Computed values

At the RPBE//rev-vdW-DF2 level, C2 adsorbed on Al-terminated D023-ZrAl3(110) (remark: the same calculation in rev-vdW-DF2 missed its lab check) shows a formation energy relative to CH₄(g) and H₂(g) of 4.25 eV.
At the DD-PBE0 on HSE06 geometries level, the Va_Ge-C_Ge complex in diamond-cubic germanium in Fd3̄m (measured cell parameters, net charge -3, electron spin 1/2, defect symmetry close to Cs) shows an integrated spin density summed over all C sites of 0.44 electrons and an integrated spin density summed over all Ge sites of 0.56 electrons.
At the DD-r2SCAN level, the Va_Al defect in rhombohedral perovskite lanthanum aluminate (overall spin moment 1 μB when the defect charge is 0, 0 μB when it is -1) (remark: the same atoms are lower as another defect; one charge is never the lowest (negative U); such values missed their lab check) shows an emission FWHM at 0 K for electron capture in charge state 0 of 0.52 eV.
At the HSE06 on r2SCAN geometries level, an O atom (bonded to 3 Ga; 3.07 Å from the defect) at an O vacancy with one H 3.9 Å away (charge +1; as H on metal; the missing O was bonded to 3 Ga; the metals nearest to the vacant site are Ga at 1.8 Å, Ga at 2.1 Å, Ga at 2.4 Å, Ga at 2.9 Å and Ga at 3.2 Å) in amorphous ternary oxide containing gallium and zinc in a mole ratio of 5 to 1 (remark: such values missed their lab check; a learned potential made the glass) shows a ¹⁷O quadrupole coupling constant (C_Q) of 6.24 MHz.
At the rev-vdW-DF2 level, the reaction Ti(CH3)2Cp2* → Ti(CH3)2(Cp)* + (Cp)* on Si-terminated C54-TiSi2(111) precovered with 3.9 N(CH3)2 per nm² (cell cross-section 1.82 nm^2) (remark: this method missed its lab check on clean surfaces' barriers; the search may have missed a lower arrangement of the layer; a lower path may have been missed; only an estimate, as no saddle converged) shows an activation barrier relative to the adsorbed reactant of 3.06 eV and an apparent activation energy relative to the gas-phase reactant of 2.50 eV.
At the r2SCAN+rVV10 level, a C atom (in C3H9Si; bonded to 3 H and Si; C-Si 1.86 Å; one of 2 alike) of reacted SiHMe3 (split into C3H9Si (on Hf and O) and H (on Hf)) on bare monoclinic HfO2(001) (coverage 0.95 per nm²) (remark: the surface is metastable, as it has a lower form; other products may be lower) shows a minimum C–H bond length of 1.09 Å, a distance from C to its farthest bonded H neighbor of 1.10 Å and a vertical position with respect to the top non-H surface atom prior to adsorption of 2.2 Å.
At the r2SCAN-D4//ωB97X-D3(BJ) level, the post-reaction adduct of the vapor-phase protonolysis V(N(CH₃)₂)4 + N₂H₄ → V(N(CH₃)₂)3(NH₂NH) + HN(CH₃)₂ (spin multiplicity 2) (remark: not checked against measurements) shows a H(298 K) − ΣH(free reactants, 298 K) of -32.1 kJ mol⁻¹.
According to DD-PBE0 on HSE06 geometries, Ni on Si's site in zinc-blende SiGe in F-43m (an ordered alloy, charge +1, spin 1/2, about C3v symmetry, nucleus: Ge with 1 Ni at 2.34 Å and 3 Si at 2.39 to 2.43 Å, 2.34 Å from the atom with the most spin, mean of 3 alike) (remark: sensitive to the k-mesh) has a net unpaired spin inside the atomic Voronoi polyhedron of 0.029 electrons.
At the r2SCAN meta-GGA level, an O atom (bonded to 2 Ga and 1 Zn; 3.16 Å from the defect) at interstitial H (charge -1; as H on metal; nearest metals Ga at 1.6 Å, Ga at 2.5 Å, Ga at 2.9 Å, Ga at 3.0 Å and Ga at 3.2 Å) in amorphous ternary oxide containing gallium and zinc in a mole ratio of 2 to 1 (remark: not checked against measurements; a learned potential made the glass; usually not the lowest form at this charge; without the cell's charged background, about 0.2 eV higher per unit of positive charge; with the core hole its sign may differ) shows an initial-state oxygen 1s core-electron binding energy minus its mean value in the film without defects of 0.16 eV and a ΔE_B(O 1s, initial state) with respect to the same site in the defect-free cell of -0.05 eV.
At the LC-ωPBE-D3(BJ)/SMD//B3LYP-D4 level, the aqueous cleavage of the Si-P bond of SiH2(OH)-PH2 (a cluster model of phosphorus-doped silicon) by HF with H3O⁺ (reactants plus 3 explicit H2O, preformed etchant complex conc. 1 M, associative mechanism) (remark: this method missed its lab check; the change with temperature is unreliable) shows a decadic logarithm of the Eyring–Polanyi rate per bond in s⁻¹ at 80 °C with the pre-formed etchant complex at 1 mol dm⁻³ of 3.9.
At the HISS level, interstitial gallium near the interface between amorphous SiO₂ and amorphous InGaZnO₄ in model 2 (0.5 Å into the amorphous InGaZnO4 from interface 2, bonded to 5 O at charge +3, bonded to 1 In + 3 O at charge +1) (remark: one site in one model; one charge is only metastable; the glass itself may hold the carrier; includes a wider rearrangement of the stack; the defect moves or rebonds away from this site; not converged with the cell's size; its depth differs with its charge; the same calculation in HSE06 missed its lab check) shows a thermodynamic charge-state transition energy (+3/+2) measured from the valence band top of amorphous InGaZnO₄ of 4.52 eV.
At the HSE06 hybrid DFT level, interstitial molecular O₂ in amorphous indium zinc oxide (In:Zn = 1:2) (at a site beside a void where it rests at charge 0 as a triplet O2 molecule, with O bonded to Zn at 2.25 Å, Zn at 2.41 Å, and O bonded to no metal) (remark: a learned potential made the glass; not checked against measurements, and a related check on crystals missed; one site in one model; includes a lasting rearrangement of the glass) shows a (−2/−1) double acceptor level below the conduction band of 0.49 eV.
At the DD-PBE0 on HSE06 geometries level, the Ti_Al-Si_Al complex in wurtzite aluminum nitride (charge -1, spin 3/2, about C1 symmetry, nucleus: Al with 4 N at 1.80 to 1.90 Å, 3.19 Å from the atom with the most spin) (remark: the isotropic part lacks core polarization) shows an isotropic hyperfine parameter a for ²⁷Al of 14.9 MHz and a ²⁷Al dipolar hyperfine coupling b (A_∥ = a_iso + 2b) of 0.79 MHz.
According to r2SCAN meta-GGA, an In atom (bonded to 5 O; 2.96 Å from the defect) at interstitial H (charge -1; as H on metal; nearest metals Zn at 1.6 Å, In at 2.4 Å, Ga at 2.9 Å, In at 3.0 Å and In at 3.0 Å) in a-In–Ga–Zn–O with cation ratio In:Ga:Zn = 4:1:1 (remark: such values missed their lab check, which had only other elements; a learned potential made the glass; usually not the lowest form at this charge) has a ¹¹⁵In C_Q of 177 MHz and a η (EFG) of 0.65.
At the r2SCAN on HSE06 geometries level, As on N's site next to Zn on Ga's site in wurtzite GaN in P63mc (charge 0, spin 1/2, about Cs symmetry, nucleus: N with 3 Ga at 1.92 to 1.93 Å and 1 Zn at 1.96 Å, 3.27 Å from the atom with the most spin) shows a quadrupolar coupling constant C_Q for nitrogen-14 of -0.70 MHz and a net unpaired spin inside the atomic Voronoi polyhedron of 0.070 electrons.
At the r2SCAN+rVV10 level, the band of the C-O stretch of CO bonded to Ru (one mode per cell) at the reacting site after the step CoCp(CO)2 → Co(C5H5)(CO)* + CO* on clean (0001) surface of ruthenium (supercell cross-section 1.0 nm²) (remark: such values missed their lab check in r2SCAN+rVV10; the product may have lower forms) shows a wave number (harmonic) of 1986 cm^-1 and a ν̃_harm with H replaced by ²H of 1986 cm^-1.
According to rev-vdW-DF2, Al(acac)(CH3)2 adsorbed on Al/Cu-terminated η2-CuAl(001) (axes b < c < a) (acac: acetylacetonate) (remark: this method missed its lab check) has an adsorption energy, with more negative values meaning stronger binding of -2.21 eV and a reaction energy to form it from solid aluminum and gaseous CH₄, H₂O and H₂ of 2.46 eV.
At the PBEsol on HSE06 geometries level, the Ge_P defect in zinc-blende gallium phosphide in F4̄3m (charge 0, spin 1/2, about C1 symmetry, nucleus: P with 4 Ga at 2.35 to 2.37 Å, 3.83 Å from the atom with the most spin) (remark: sensitive to the k-mesh; the isotropic part lacks core polarization; in a test radical the isotropic part was over 25% off the all-electron value) shows a ³¹P Fermi contact hyperfine constant of 11.6 MHz and a ³¹P dipolar HFC A_dip (A∥ = A_iso + 2A_dip) of 10.4 MHz.
According to PBEsol ΔSCF on r2SCAN+rVV10 geometries, an O atom (bonded to 2 O) of intact adsorbed O3 on bare GaAs(110) surface (adsorbed at an areal density of 0.74/nm²) (remark: its lab check passed, but had no case like this; at best metastable, as a reacted form is lower; a bond of the surface opens; less sure, as electrons probably drifted into a level that the hole pulls down) has an O 1s core-level binding energy (CLBE, from the surface's pre-adsorption vacuum level, aligned to one measured peak) of 538.21 eV.
At the PBEsol on r2SCAN geometries level, indium diffusing interstitially in Ta₄N₅ in I4/m (remark: not checked against measurements; a lower path may be missing) shows a migration barrier E_m (∥ [001]) of 4.51 eV, an upper bound on the 3D migration barrier of 5.21 eV and a solution energy at the highest saddle point, relative to bulk In of 9.24 eV.
At the HISS level, the Fe_Si defect in zinc-blende silicon carbide (overall spin moment 4 μB when the defect charge is 0, 5 μB when it is -1) (remark: such barriers missed their lab check, and real ones can be far lower) shows a classical thermal barrier for electron capture from the 1D configuration-coordinate model, starting charge state 0 of 1.28 eV, a non-radiative electron-capture barrier by Marcus theory, starting from charge state 0 of 1.42 eV and a Marcus-theory energy barrier to hole capture, initial charge -1 of 0.48 eV.
According to ωB97M-V//r2SCAN+rVV10, the ligand transfer F* + BCl3 → Cl* + BFCl2, which hands Cl to a top Li atom (originally bonded to 5 F) on LiF (100) (1.18 nm^2 surface supercell) (remark: not checked against measurements) has an energy of the deepest well located, relative to the separated reactants of -1.20 eV and a reaction energy from the strongest-bound state located to the separated products of 0.84 eV.
At the r2SCAN+rVV10 level, single V atom on freestanding 1T-ZrS₂ monolayer with two S vacancies at nearest sites on opposite faces (at the saddle point for penetration through the sheet) shows a magnitude of z relative to the sheet midplane of 0.26 Å, an electrons lost by V according to Bader charge analysis of 0.80 e, a d_min(V–S) of 2.40 Å, a d_min(V–Zr) of 2.88 Å and a deformation energy, E_def, of the 2D sheet of 1.65 eV.
At the HSE06 on r2SCAN geometries level, substitutional Ga on the P site at the P-core 30° Shockley partial in BP (boron phosphide) in F4̄3m (Burgers vector 1/6⟨112⟩, line along ⟨110⟩, glide plane (111), core structure: glide set, with its core atoms paired along the line, one defect per 12.8 Å of line) (remark: the same calculation in r2SCAN missed its lab check in Si; includes the potential of a charged line, which depends on the cell) shows a binding energy to the dislocation (positive = attractive) at a Fermi level 0.16 eV above the VBM of 1.03 eV and a binding energy to the dislocation (positive = attractive) at a Fermi level 1.68 eV above the VBM of 1.97 eV.